Simulation summary

At the RPBE//rev-vdW-DF2 level, the surface reaction CH₃CH₂I_ads → C₂H₅_ads + I_ads on Mo(110) with 8.9 × 10¹⁴ cm⁻² of preadsorbed Cl (1.12 nm² surface supercell) (remark: the barrier may be too high, as the path starts above the reactants' lowest state; the saddle is mainly another motion than the bond's breaking) shows a transition-state energy referenced to the vapor-phase reactant of 2.88 eV. According to rev-vdW-DF2, the reaction HCOOH* → CHOH* + O* on Ir(211) precovered with 1.6 (Cp) per nm² (1.82 nm² cell) (remark: this method missed its lab check on clean surfaces' barriers; any barrier to entering the layer is left out) has a transition-state energy referenced to the vapor-phase reactant of -0.44 eV. At the optB88-vdW//rev-vdW-DF2 level, the reaction HCOOH* → HCO* + OH* on Ru(10-15) precovered with 2.2 tmm per nm² (1.35 nm² cell, tmm: trimethylenemethane) (remark: the same calculation in rev-vdW-DF2 missed its lab check on clean surfaces' barriers; the layer has a lower arrangement that the search missed; counts from the reactant's rearranged layer; the search may have missed a lower arrangement of the layer; any barrier to entering the layer is left out) shows a transition-state energy referenced to the vapor-phase reactant of -0.84 eV. At the rev-vdW-DF2 level, the reaction Rh(acac)3* → Rh(acac)2* + acac* on Rh(111) precovered with 3.2 C2H5 per nm² (1.57 nm² cell, acac: acetylacetonate) (remark: this method missed its lab check on clean surfaces' barriers; any barrier to entering the layer is left out; DFT didn't follow the whole path) shows a transition-state energy referenced to the vapor-phase reactant of -0.15 eV.